We ran rev-vdW-DF2 on Al(CH3)2 adsorbed on Al-terminated θ-CuAl2(001) precovered with 1.1 iPr-amd per nm² (1.83 nm² cell, iPr-amd: N,N'-diisopropylacetamidinate) and found that its d_min(Al–Cu), adsorbate Al to surface Cu is 2.54 Å, its shortest aluminum-aluminum bond from adsorbate to surface is 2.79 Å, its longest intra-adsorbate Al-C bond length is 2.02 Å and its longest intra-adsorbate C-H bond length is 1.11 Å.